Simulation summary

Task: estimate the DFT (PBEsol) result for the (010) facet of ordered PtGe0.5Si0.5 (space group #11) (7.3 Å slab).
Answer: work function Φ 4.8 eV

Q: What does revPBE give for the (010) facet of CoAgCu3 (space group #44) (7.2 Å slab)?
A: The work function Φ is 4.1 eV.